First-principles data

When the reaction O-[C3H9Si]* + LaCp3 → O-La(C5H5)2* + [C3H9Si]C5H5 (LaCp3 = tris(cyclopentadienyl)lanthanum) at a full inhibitor layer of (dimethylamino)trimethylsilane (bound by SiMe3(NMe2) + H* → SiC3H9* + C2H7N; 2.5 per nm²) on a-HfO2 (6.7 OH/nm²) (1.19 nm² cell, gas at 10 Pa) is calculated with transition-state theory on optB88-vdW//r2SCAN+rVV10 (remark: not checked against measurements; one patch of a glass that a learned potential made; with estimated vibrations), the log10 k_fwd (k_fwd in s⁻¹, adsorbed reactant) at 250 °C is -17.0.